First-principles data

compound  symmetry  method  result
monoclinic GaBrCl  C2/m  r2SCAN+D4  ρ_calc 3.51 g/cc; decomposition energy (negative if stable) 0 meV/atom
RbSnCl3  Pna21  r2SCAN+rVV10  ρ_calc 3.17 g/cc; decomposition energy (negative if stable) 27 meV/atom; cohesive energy (E_coh) 3.31 eV per atom